DFT results

InGaZnO<sub>4</sub> (amorphous), Zn atom (bonded to 4 O; 3.14 Å from the defect) at an O vacancy holding one H (charge +1; as H on metal; the missing O was bonded to 2 In and 2 Zn; nearest metals In at 2.0 Å, Zn at 2.2 Å, Zn at 2.2 Å, In at 2.6 Å and Zn at 3.2 Å) by HSE06 on r²SCAN geometries (remark: such values missed their lab check; a learned potential made the glass) → ⁶⁷Zn NMR quadrupolar coupling parameter C_Q 23.7 MHz